First-principles data

With r2SCAN, we obtain for TiWSi₄ (#22) (under biaxial strain of +1.6% in the (001) plane) a D(E) averaged from about 0.2 eV below to about 0.2 eV above EF of 0.288 states/eV per atom. With r2SCAN, we obtain for ordered W₀.₅Mo₀.₅ (#74) a D(E) averaged from about 0.2 eV below to about 0.2 eV above EF of 0.474 states/eV per atom. With PBEsol, we obtain for Fe₂PtNi (#47) (uniaxial strain ∥ [010]: +1.2%) a D(E) averaged from about 0.2 eV below to about 0.2 eV above EF of 0.640 states/eV per atom, a Fermi-surface average of vF of 4.084 10⁵ m/s, a spin polarization near the Fermi level of -39.60 %, a maximum local spin moment of 2.677 μ_B, a strain energy of 1.073 meV per atom and a tension-positive uniaxial stress of 2.459 GPa. Calculations on LuYCo₄ (#216) (alternating spin-up and spin-down (001) planes) with PBE yield a D(E) averaged from about 0.2 eV below to about 0.2 eV above EF of 1.323 states/eV per atom, a maximum local spin moment of 0.000 μ_B and an E − E(FM start) of 40.89 meV per Co atom. Calculations on PbSi₂ (#139) with LDA yield a D(E) averaged from about 0.2 eV below to about 0.2 eV above EF of 0.469 states/eV per atom. With PBE, we obtain for MnCuCd₂ (#123) ((001) plane strained biaxially by +2.4%, remaining dimensions unchanged) a D(E) averaged from about 0.2 eV below to about 0.2 eV above EF of 0.610 states/eV per atom, a spin polarization near the Fermi level of -51.26 %, a maximum local spin moment of 3.797 μ_B and an average in-plane stress (tensile positive) of 3.463 GPa. With PBEsol, we obtain for MgCuBi (#216) (in the MgNiBi lattice) a D(E) averaged from about 0.2 eV below to about 0.2 eV above EF of 0.167 states/eV per atom, a Fermi-surface average of vF of 7.998 10⁵ m/s, a direction-averaged ωp of 3.745 eV and a ρ × λ (directional average) of 29.00 10⁻¹⁶ Ω m². With LDA (VWN), we obtain for a 2D slab of MoReS₄ a D(E) averaged from about 0.2 eV below to about 0.2 eV above EF of 0.553 states/eV per atom. With PBE, we obtain for FeNiO₃ (#148) (under biaxial strain of +2% in the (10-10) plane) (remark: doubtful) a D(E) averaged from about 0.2 eV below to about 0.2 eV above EF of 0.565 states/eV per atom, a spin polarization near the Fermi level of 30.39 % and a strain energy of 25.03 meV per atom. Calculations on PbInNH2 (P-6m2) with PBE (remark: doubtful) yield a D(E) averaged from about 0.2 eV below to about 0.2 eV above EF of 0.129 states/eV per atom. With AM05, we obtain for WReO₆ (#123) (uniaxial strain ∥ [001]: +2%) a D(E) averaged from about 0.2 eV below to about 0.2 eV above EF of 0.166 states/eV per atom, a strain energy of 10.53 meV per atom and a tension-positive uniaxial stress of 11.95 GPa. With PBE, we obtain for ordered Sr₀.₅Ca₀.₅NbO₃ (#123) a D(E) averaged from about 0.2 eV below to about 0.2 eV above EF of 0.258 states/eV per atom, a G_VRH of 73.74 GPa, a VRH Young's modulus of 194.1 GPa, a second-order elastic constant C11 of 356.4 GPa, a second-order elastic constant C12 of 84.64 GPa and a second-order elastic constant C13 of 87.92 GPa.